First-principles data

We ran r2SCAN meta-GGA on a neutral missing N atom in yttrium scandium nitride (YSc2N3) (space group P-3m1) (at the N-rich extreme) and found that its energy of formation is 2.86 eV. When a neutral O vacancy in Sr2CoReO6 (space group I4/m) (O-rich) is calculated with r2SCAN meta-GGA, the energy of formation is 4.62 eV. When a neutral missing N atom in yttrium tantalum nitride (YTaN2) (space group Pnma) (at the N-rich extreme) is calculated with r2SCAN meta-GGA, the energy of formation is 3.45 eV. We ran HSE06 hybrid DFT on a neutral O vacancy in CsSbTeO6 (space group Imma) (O-rich) and found that its energy of formation is 2.55 eV. We ran r2SCAN+rVV10 on a neutral S vacancy in Au2SbS2 (space group C2/m) (S-rich) and found that its energy of formation is 1.50 eV. When a neutral missing Se atom in CdAlAsSe (space group R3m) (at the Se-rich extreme) is calculated with DFT-LDA, the energy of formation is 2.38 eV. We ran r2SCAN meta-GGA on a neutral missing Mg atom in hexagonal magnesium boron nitride (at the Mg-rich extreme) and found that its energy of formation is 5.12 eV. When a neutral missing Ag atom in silver indium gallium sulfide (Ag2InGaS4) (space group I-4) (at the Ag-rich extreme) is calculated with r2SCAN meta-GGA, the energy of formation is 1.07 eV. When a neutral missing Sr atom in strontium yttrium oxide (space group Pnma) (at the Sr-rich extreme) is calculated with r2SCAN meta-GGA, the energy of formation is 8.36 eV. We ran r2SCAN meta-GGA on a neutral missing N atom in yttrium zinc nitride (Y3ZnN) (space group Pnma) (at the N-rich extreme) and found that its energy of formation is 4.52 eV. When a neutral missing Ga atom in sodium gallium phosphide (NaGaP) (space group C2/m) (at the Ga-rich extreme) is calculated with r2SCAN meta-GGA, the energy of formation is 2.19 eV. We ran r2SCAN+rVV10 on a neutral missing Se atom in Sc2SiSe (space group Cmcm) (at the Se-rich extreme) and found that its energy of formation is 4.47 eV. When a neutral Cu vacancy in Cu2GeSeS2 (space group Imm2) (Cu-rich) is calculated with r2SCAN meta-GGA, the energy of formation is 0.46 eV. We ran r2SCAN meta-GGA on a neutral missing O atom in lead-tin yellow type I (space group P42/mbc) (at the O-rich extreme) and found that its energy of formation is 3.94 eV. When a neutral missing O atom in CaTi(SO4)3 (space group R3c) (at the O-rich extreme) is calculated with r2SCAN meta-GGA, the energy of formation is 2.30 eV. We ran r2SCAN meta-GGA on a neutral missing N atom in barium gallium nitride (BaGaN) (space group C2/m) (at the N-rich extreme) and found that its energy of formation is 1.29 eV. We ran r2SCAN meta-GGA on a neutral missing N atom in yttrium hafnium zirconium nitride (YHfZr2N4) (space group Cmmm) (at the N-rich extreme) and found that its energy of formation is 3.81 eV. When a neutral missing Sc atom in Sc6Rh2In intermetallic (space group Immm) (at the Sc-rich extreme) is calculated with r2SCAN meta-GGA, the energy of formation is 2.02 eV. When a neutral S vacancy in IrS4 (space group P21/c) (S-rich) is calculated with r2SCAN+rVV10, the energy of formation is 1.26 eV. We ran r2SCAN+rVV10 on a neutral missing S atom in Zn3TeS2 (space group Cc) (at the S-rich extreme) and found that its energy of formation is 3.85 eV. When a neutral missing O atom in strontium gallium oxide (Sr3Ga2O6) (space group P21) (at the O-rich extreme) is calculated with r2SCAN meta-GGA, the energy of formation is 4.19 eV. We ran r2SCAN meta-GGA on a neutral missing N atom in yttrium zirconium nitride (YZr4N4) (space group I4/m) (at the N-rich extreme) and found that its energy of formation is 3.98 eV. When a neutral Bi vacancy in BiMg2O4 (space group Fd-3m) (Bi-rich) is calculated with r2SCAN meta-GGA, the energy of formation is 5.62 eV. We ran r2SCAN meta-GGA on a neutral missing N atom in indium zirconium nitride (InZr7N8) (space group Fm-3m) (at the N-rich extreme) and found that its energy of formation is 2.26 eV.